formula & symmetry & case & method & remark & valence band maximum below the vacuum level [eV] & experimental value \\
\hline
karrooite (Ti$_2$MgO$_5$) & Cmcm, #63 & (001) surface plane, 10.1 Å film & GGA-PBEsol & - & 6.28 & - \\
Sn2ZrPtS4Se4 & - & sheet & GGA-PBE & - & 5.86 & - \\
monoclinic Ga$_3$SeS$_2$ & C2/m, #12 & free-standing 2D crystal, 3 layers & r2SCAN+rVV10 & - & 5.85 & - \\
In2GaN3 & P3m1 & (11-20) surface, 5.1 Å film & GGA-PBEsol & - & 5.16 & - \\
ilmenite TiMgO$_3$(0001) surface & - & 9.4 Å film & r²SCAN & - & 4.49 & - \\
orthorhombic SnGeSe$_2$(110) surface & Cmc2$_1$, #36 & 12.5 Å film & LDA & - & 4.72 & - \\
Rb2ClBr & P4/mmm & (110) surface, 11.6 Å film & PW91 & - & 5.44 & - \\
1T-SnSe$_2$ & P-3m1, #164 & free-standing 2D crystal, 3 layers & optB88-vdW & - & 6.22 & - \\
monoclinic Al$_4$As$_3$F$_3$(010) surface & Cm, #8 & 4.0 Å film & GGA-PBE & - & 5.91 & - \\
Na$_2$CsBO$_3$ & - & (100)-cut slab, about 9 Å thick, with Se for the outermost O & PBE0@PBE & - & 4.60 & - \\
trigonal GaIn$_2$P$_3$(11-20) surface & P3m1, #156 & 6.1 Å film & GGA-PBEsol & - & 5.29 & - \\
orthorhombic Ga$_2$In$_3$P$_3$As$_2$(100) surface & Imm2, #44 & 8.3 Å film & RPBE & - & 4.88 & - \\
Sb2S3 & R-3m & sheet, 2 layers & PBE+D3 & - & 5.82 & - \\
GaSe & - & neutral Se-site vacancy (V$_\text{Se}$) in a sheet, 64-atom cell & LDA & - & 5.61 & - \\
1T-GeI$_2$ & - & free-standing 2D crystal, 4 layers & rev-vdW-DF2 & - & 6.00 & - \\
AgLiS & Cmcm & (100) surface, 9.0 Å film & PBE+D3 & - & 5.14 & - \\
thorite (ThSiO$_4$) & - & (110) surface plane, 10.1 Å film & r2SCAN+D3(BJ)-ATM & - & 7.27 & - \\
tetragonal AuPS$_4$(100) surface & I-4, #82 & 6.6 Å film & vdW-DF-cx & - & 6.26 & - \\
rhombohedral GaInAsSb(11-20) surface & R3m, #160 & 8.8 Å film & HSEsol & - & 5.17 & - \\
rhombohedral GeBi$_2$Te$_4$ & R-3m, #166 & free-standing 2D crystal, 2 layers & LDA+SOC & - & 5.02 & - \\
rhombohedral Ga$_5$P$_2$As$_3$(11-20) surface & R3m, #160 & 5.9 Å film & GGA-PBEsol & - & 5.16 & - \\
LiCuClBr & P3m1 & (11-20) surface, 9.7 Å film & r²SCAN & - & 5.29 & - \\
tetragonal Ga$_2$InPSb$_2$(100) surface & I-4m2, #119 & 4.3 Å film & GGA-PBEsol & - & 4.54 & - \\
trigonal GaInSSe & P3m1, #156 & free-standing 2D crystal, 2 layers & PBE+D3(BJ) & doubtful & 5.46 & - \\
zinc-blende GaP(110) surface & - & 9.6 Å film & GGA-PBE & - & 5.37 & ionisation energy = 5.98 eV (single crystal, (110) face, 1x1 surface) \\
YAuPb & F-43m & (110) surface, 4.8 Å film & GGA-PBE & - & 3.57 & - \\
ferroelectric NaNO$_2$(100) surface & - & 3.5 Å film & PBE+D2 & - & 5.74 & - \\
3C-SiC(110) surface & - & 9.2 Å film, hydrogen-capped & GGA-PBE & - & 5.11 & - \\
thenardite (Na$_2$SO$_4$) & Fddd, #70 & (010) surface plane, 4.9 Å film & GGA-PBEsol & - & 6.40 & - \\
orthorhombic HgCdTe$_2$(110) surface & Pmc2$_1$, #26 & 4.0 Å film & HSE & - & 5.64 & - \\
tetragonal PbO & - & free-standing 2D crystal, 2 layers & LDA & - & 4.61 & - \\
tetragonal YOI & P4/nmm, #129 & free-standing 2D crystal, 2 layers & PBE0@PBE & - & 7.27 & - \\